Calculated properties

- a-SiO2 (4.1 Si-CH3/nm²), (dimethylamino)trimethylsilane adsorbed, in-plane cell area 1.45 nm²: transition-state theory on r²SCAN+rVV10 (remark: not checked against measurements; one patch of a glass that a learned potential made; the slab may have a lower form) activation energy for molecular desorption from the Arrhenius equation at 250 °C 0.50 eV, log10 of the attempt frequency for molecular desorption in s⁻¹ at 250 °C 17.2, 150 °C rate constant for desorption as the intact molecule, as log10(k/s⁻¹) 11.2, 250 °C rate constant for desorption as the intact molecule, as log10(k/s⁻¹) 12.4
- β-Si3N4(0001) slab carrying 6.0 OH and 6.0 NH surface groups per nm², MoO2Br2 adsorbed, in-plane cell area 1.50 nm²: transition-state theory on optB88-vdW//r²SCAN+rVV10 (remark: not checked against measurements; the slab has a lower form) activation energy for molecular desorption from the Arrhenius equation at 250 °C 0.75 eV, 150 °C rate constant for desorption as the intact molecule, as log10(k/s⁻¹) 9.1, 250 °C rate constant for desorption as the intact molecule, as log10(k/s⁻¹) 10.8, 350 °C rate constant for desorption as the intact molecule, as log10(k/s⁻¹) 11.9, 450 °C rate constant for desorption as the intact molecule, as log10(k/s⁻¹) 12.7
- bare tungsten(110), trichloro(cyclopentadienyl)hafnium adsorbed on a full inhibitor layer of (dimethylamino)trimethylsilane (bound by SiMe3(NMe2) → SiC5H14N* + ½ H2; 2.0 per nm²), less one molecule per cell,, in-plane cell area 1.48 nm²: transition-state theory on rev-vdW-DF2//r²SCAN+rVV10 (remark: not checked against measurements; with estimated vibrations) activation energy for molecular desorption from the Arrhenius equation at 250 °C 2.71 eV, 150 °C rate constant for desorption as the intact molecule, as log10(k/s⁻¹) -13.6, 250 °C rate constant for desorption as the intact molecule, as log10(k/s⁻¹) -7.4, 350 °C rate constant for desorption as the intact molecule, as log10(k/s⁻¹) -3.2
- bare ruthenium(0001), bis(ethylcyclopentadienyl)ruthenium adsorbed on a full inhibitor layer of butylamine (bound by BuNH2 → C4H10N* + ½ H2; 2.5 per nm²), less one molecule per cell,, in-plane cell area 1.57 nm²: transition-state theory on optB88-vdW//r²SCAN+rVV10 (remark: not checked against measurements; with estimated vibrations) activation energy for molecular desorption from the Arrhenius equation at 250 °C 1.47 eV, 150 °C rate constant for desorption as the intact molecule, as log10(k/s⁻¹) 1.0, 250 °C rate constant for desorption as the intact molecule, as log10(k/s⁻¹) 4.3, 350 °C rate constant for desorption as the intact molecule, as log10(k/s⁻¹) 6.6
- amorphous Al2O3 surface with an OH density of 7.2 nm⁻², (ethylcyclopentadienyl)(pyrrolyl)ruthenium adsorbed, in-plane cell area 1.11 nm²: transition-state theory on ωB97M-V//r²SCAN+rVV10 (remark: not checked against measurements; one patch of a glass that a learned potential made; the slab has a lower form) activation energy for molecular desorption from the Arrhenius equation at 250 °C 1.96 eV, 150 °C rate constant for desorption as the intact molecule, as log10(k/s⁻¹) -4.4, 250 °C rate constant for desorption as the intact molecule, as log10(k/s⁻¹) 0.1, 350 °C rate constant for desorption as the intact molecule, as log10(k/s⁻¹) 3.1, 450 °C rate constant for desorption as the intact molecule, as log10(k/s⁻¹) 5.3